DFT results

According to r2SCAN meta-GGA, Te2SO7 in Pmn21 has an electronic contribution to the dielectric constant of 3.80.

According to r2SCAN+rVV10, CaFeO2 in P-4m2 has a formation energy per atom of -2.32 eV/atom.

According to DFT (PBEsol), Hf2SnC MAX phase has a ρ(300 K) for 8 nm × 8 nm wire of 24.8 μΩ-cm.

At the optB86b-vdW level, LiCu in R-3m shows a net magnetic moment μ of 0.00 μB per atom.